Computed values

## hexagonal SiC (P63mc, no. 186), WZ, [0001] tension, other σij = 0
r2SCAN meta-GGA results
true stress at 15% elongation: 48.2 GPa
true stress at 16.2% elongation: 47.5 GPa
true stress at 17.5% elongation: 46.1 GPa

## cubic NiSi2 (Fm-3m, no. 225), cubic fluorite phase, [100] tensile loading, zero lateral and shear stresses
GGA-PBEsol results
remark: past the first instability in r2SCAN
true stress at 55% elongation: 31.7 GPa
true stress at 57.5% elongation: 32.0 GPa
true stress at 60% elongation: 32.2 GPa
true stress at 62.5% elongation: 32.3 GPa
true stress at 65% elongation: 32.1 GPa
true stress at 67.5% elongation: 31.8 GPa

## cubic NbN (Fm-3m, no. 225), relaxed [111] tensile loading at a fixed hydrostatic pressure of 4 GPa, with the pressurized crystal as the stress and strain reference
r2SCAN meta-GGA results
remark: in r2SCAN the structure is unstable, or nearly so, even before it's strained
true stress at 15% elongation: 25.9 GPa
true stress at 17.5% elongation: 33.2 GPa
true stress at 20% elongation: 41.4 GPa
true stress at 22.5% elongation: 50.0 GPa
true stress at 25% elongation: 58.7 GPa
true stress at 27.5% elongation: 66.8 GPa

## TiO2 (I41/amd), anatase structure, in tension along [110], other stresses relaxed
r2SCAN meta-GGA results
true stress at 1% elongation: 1.83 GPa
true stress at 2.5% elongation: 4.59 GPa
true stress at 5% elongation: 9.23 GPa

## orthorhombic Ni2Si (Pnma, no. 62), Co2Si-type, b < a < c, uniaxial tension along [001], all other stress components relaxed
RPBE results
true stress at 20.3% elongation: 12.9 GPa
true stress at 22.5% elongation: 5.73 GPa

## cubic Ag (Fm-3m, no. 225), [111] tensile deformation with full transverse and shear relaxation
r2SCAN meta-GGA results
true stress at 1% elongation: 1.08 GPa
true stress at 2.5% elongation: 2.69 GPa
true stress at 5% elongation: 5.27 GPa
true stress at 7.5% elongation: 7.46 GPa

## Mo (Im-3m, no. 229), ordered substitutional alloy with Zr occupying 1/16 of the Mo sites, uncharged Mo15Zr ordered cell, symmetry Pm-3m, pulled along [100] under uniaxial stress
GGA-PBEsol results
true stress at 12.5% elongation: 27.7 GPa
true stress at 15% elongation: 27.0 GPa

## tetragonal Sn (I41/amd, no. 141), β-tin-type (A5) structure, tensile loading along [110] with all remaining stresses relaxed to zero
RPBE results
true stress at 11.2% elongation: 3.11 GPa
true stress at 12.5% elongation: 2.93 GPa

## P (Cmce), black-phosphorus-type structure, axes a < c < b, in tension along [001], other stresses relaxed
optB88-vdW results
true stress at 15% elongation: 5.52 GPa
true stress at 17.5% elongation: 6.04 GPa
true stress at 20% elongation: 6.60 GPa
true stress at 22.5% elongation: 6.96 GPa
true stress at 25% elongation: 7.12 GPa
true stress at 27.5% elongation: 7.21 GPa

## BAs (F-43m), in tension along [210], other stresses relaxed
GGA-PBEsol results
true stress at 15% elongation: 30.1 GPa
true stress at 17.5% elongation: 32.4 GPa
true stress at 20% elongation: 34.0 GPa
true stress at 22.5% elongation: 34.7 GPa
true stress at 25% elongation: 34.5 GPa
true stress at 27.5% elongation: 33.9 GPa

## Cu (Fm-3m, no. 225), ordered substitutional alloy with Al occupying 1/16 of the Cu sites, neutral Cu15Al cell of space group Im-3m, uniaxial tension along [110], other stress components relaxed
r2SCAN meta-GGA results
true stress at 8.1% elongation: 4.81 GPa
true stress at 8.8% elongation: 4.66 GPa
true stress at 10% elongation: 3.85 GPa

## cubic RhSi (P213, no. 198), B20 structure, uniaxial tension along [111]
GGA-PBEsol results
true stress at 15% elongation: 20.2 GPa
true stress at 17.5% elongation: 20.4 GPa
true stress at 20% elongation: 20.5 GPa
true stress at 22.5% elongation: 20.7 GPa
true stress at 25% elongation: 20.8 GPa
true stress at 27.5% elongation: 20.6 GPa

## cubic HfN (Fm-3m, no. 225), [111] tensile deformation with full transverse and shear relaxation
GGA-PBEsol results
remark: past the first instability in r2SCAN
true stress at 35% elongation: 92.7 GPa
true stress at 37.5% elongation: 95.4 GPa
true stress at 40% elongation: 96.9 GPa
true stress at 42.5% elongation: 97.7 GPa
true stress at 45% elongation: 97.2 GPa
true stress at 47.5% elongation: 95.7 GPa

## Ru (P63/mmc), ordered alloy with Hf on 1 of 16 Ru sites, neutral Ru15Hf cell of symmetry P-6m2, in tension along [0001], other stresses relaxed
GGA-PBEsol results
true stress at 1% elongation: 5.14 GPa
true stress at 2.5% elongation: 12.3 GPa
true stress at 5% elongation: 22.5 GPa
true stress at 7.5% elongation: 30.8 GPa
true stress at 10% elongation: 35.8 GPa
true stress at 12.5% elongation: 36.7 GPa

## AlN (P63mc, no. 186), ordered substitutional alloy with Be occupying 1/8 of the Al sites, wurtzite-type, uncharged Al7BeN8 cell in space group P3m1, [0001] tensile loading with all other stresses relaxed to zero
r2SCAN meta-GGA results
remark: the cell distorts with no load, and only one orientation of that was followed
true stress at 1% elongation: 2.40 GPa
true stress at 2.5% elongation: 6.21 GPa
true stress at 7.5% elongation: 19.3 GPa
true stress at 10% elongation: 25.3 GPa
true stress at 12.5% elongation: 30.3 GPa

## cubic RuSi (Pm-3m, no. 221), stretched along [111] with all other stress components relaxed to a constant 2 GPa hydrostatic tension, stress and strain in excess of their hydrostatic values
r2SCAN meta-GGA results
remark: past the first instability in r2SCAN
true stress at 7.5% elongation: 13.3 GPa
true stress at 10% elongation: 16.2 GPa
true stress at 12.5% elongation: 18.1 GPa
true stress at 15% elongation: 19.3 GPa
true stress at 17.5% elongation: 20.0 GPa
true stress at 20% elongation: 20.3 GPa

## Al3Sc (Pm-3m), L12 structure, under a constant hydrostatic pressure of 4 GPa, in tension along [100], other stresses relaxed, stress and strain counted from the hydrostatic state
GGA-PBEsol results
remark: past the first instability in r2SCAN
true stress at 15% elongation: 17.7 GPa
true stress at 17.5% elongation: 18.6 GPa
true stress at 20% elongation: 19.8 GPa
true stress at 22.5% elongation: 20.8 GPa
true stress at 25% elongation: 21.5 GPa
true stress at 27.5% elongation: 21.9 GPa

## hexagonal InN (P63mc, no. 186), WZ, [0001] tension, other σij = 0
GGA-PBEsol results
true stress at 15% elongation: 24.3 GPa
true stress at 16.5% elongation: 24.6 GPa
true stress at 17% elongation: 24.6 GPa
true stress at 17.5% elongation: 24.4 GPa
true stress at 18.1% elongation: 24.1 GPa
true stress at 18.8% elongation: 23.6 GPa

## cubic Pd (Fm-3m, no. 225), [111] tensile deformation with full transverse and shear relaxation
GGA-PBEsol results
remark: past the first instability in r2SCAN
true stress at 25% elongation: 26.4 GPa
true stress at 27.5% elongation: 26.5 GPa
true stress at 30% elongation: 26.3 GPa
true stress at 32.5% elongation: 25.8 GPa

## cubic CoAl (Pm-3m, no. 221), [221] tensile deformation with full transverse and shear relaxation
RPBE results
remark: past the first instability in r2SCAN
true stress at 17.5% elongation: 26.0 GPa
true stress at 20% elongation: 26.5 GPa
true stress at 22.5% elongation: 26.7 GPa
true stress at 25% elongation: 26.6 GPa
true stress at 27.5% elongation: 26.3 GPa
true stress at 30% elongation: 25.6 GPa

## WS2 (P63/mmc), 2H polytype, in tension along [10-10], other stresses relaxed
optB88-vdW results
true stress at 30% elongation: 25.8 GPa

## monoclinic ZrO2 (P21/c, no. 14), baddeleyite-type, a < b < c setting, β = 99°, fully relaxed uniaxial tension in the [100] direction
RPBE results
true stress at 1% elongation: 2.17 GPa
true stress at 2.5% elongation: 5.42 GPa
true stress at 3.8% elongation: 8.01 GPa
true stress at 4.4% elongation: 9.25 GPa
true stress at 5% elongation: 10.5 GPa
true stress at 5.6% elongation: 11.5 GPa

## tetragonal RuO2 (P42/mnm, no. 136), rutile-type structure, uniaxial tension along [001], other stresses relaxed
RPBE results
remark: past the first instability in r2SCAN
true stress at 15% elongation: 43.2 GPa
true stress at 17.5% elongation: 45.2 GPa
true stress at 18.9% elongation: 45.8 GPa
true stress at 20% elongation: 45.5 GPa
true stress at 21.2% elongation: 44.0 GPa
true stress at 22.5% elongation: 41.5 GPa

## cubic CeO2 (Fm-3m, no. 225), cubic fluorite phase, [100] tensile loading, zero lateral and shear stresses
r2SCAN meta-GGA results
remark: run without spin, though a magnetic state lies lower at the highest stress; past the first instability in r2SCAN
true stress at 22.5% elongation: 56.4 GPa
true stress at 25% elongation: 60.7 GPa
true stress at 27.5% elongation: 64.4 GPa
true stress at 30% elongation: 67.7 GPa
true stress at 32.5% elongation: 70.5 GPa
true stress at 35% elongation: 72.8 GPa

## HfC (Fm-3m), in tension along [111], other stresses relaxed
r2SCAN meta-GGA results
true stress at 1% elongation: 4.51 GPa
true stress at 2.5% elongation: 11.3 GPa
true stress at 5% elongation: 22.3 GPa
true stress at 7.5% elongation: 32.9 GPa
true stress at 10% elongation: 42.7 GPa
true stress at 12.5% elongation: 51.8 GPa

## orthorhombic NiSi (Pnma, no. 62), structure type MnP, lattice parameters b < a < c, loaded normal to (010) under uniaxial strain conditions, zero lateral strain
r2SCAN meta-GGA results
remark: not well converged with the k-mesh, so an early peak may not be real; past the first instability in r2SCAN
true stress at 15% elongation: 27.7 GPa
true stress at 18% elongation: 30.4 GPa
true stress at 21% elongation: 32.5 GPa
true stress at 24% elongation: 33.9 GPa
true stress at 27% elongation: 35.0 GPa
true stress at 30% elongation: 35.9 GPa

## cubic Mo3Si (Pm-3n, no. 223), structure type Cr3Si, tensile axis ∥ [110], other σij = 0
GGA-PBEsol results
remark: past the first instability in r2SCAN
true stress at 20% elongation: 31.5 GPa
true stress at 22.5% elongation: 32.2 GPa
true stress at 25% elongation: 32.5 GPa
true stress at 27.5% elongation: 32.5 GPa
true stress at 30% elongation: 31.4 GPa

## cubic BP (F-43m, no. 216), [110] tensile deformation with full transverse and shear relaxation
RPBE results
true stress at 15% elongation: 34.6 GPa
true stress at 17.5% elongation: 37.1 GPa
true stress at 20% elongation: 38.9 GPa

## TiN (Fm-3m, no. 225), ordered substitutional alloy with Cu occupying 1/8 of the Ti sites, charge-neutral Ti7CuN8 cell with R3m symmetry, under [100] uniaxial tensile stress, remaining stresses zero
r2SCAN meta-GGA results
remark: the cell distorts with no load, and only one orientation of that was followed
true stress at 1% elongation: 3.37 GPa
true stress at 2.5% elongation: 8.12 GPa
true stress at 5% elongation: 14.9 GPa
true stress at 6.2% elongation: 17.1 GPa
true stress at 7.5% elongation: 18.5 GPa
true stress at 8.8% elongation: 18.8 GPa

## hexagonal WC (P-6m2, no. 187), isostructural with WC, tensile axis [0001], superposed isotropic pressure held at 4 GPa, remaining stresses relaxed, stress and strain with respect to the hydrostatically compressed crystal
GGA-PBEsol results
true stress at 1% elongation: 9.13 GPa
true stress at 2.5% elongation: 22.0 GPa
true stress at 5% elongation: 41.2 GPa
true stress at 7.5% elongation: 57.6 GPa
true stress at 10% elongation: 71.8 GPa
true stress at 12.5% elongation: 83.9 GPa

## cubic CdSe (F-43m, no. 216), [100] tensile deformation with full transverse and shear relaxation
GGA-PBEsol results
true stress at 15% elongation: 5.48 GPa
true stress at 17.5% elongation: 6.68 GPa
true stress at 20% elongation: 7.92 GPa
true stress at 22.5% elongation: 9.19 GPa
true stress at 25% elongation: 10.5 GPa

## orthorhombic IrSi (Pnma, no. 62), MnP-type, b < a < c, uniaxial tension along [001], all other stress components relaxed
GGA-PBEsol results
true stress at 1% elongation: 1.93 GPa
true stress at 2.5% elongation: 4.90 GPa
true stress at 5% elongation: 9.49 GPa
true stress at 7.5% elongation: 14.0 GPa
true stress at 10% elongation: 17.9 GPa
true stress at 12.5% elongation: 21.2 GPa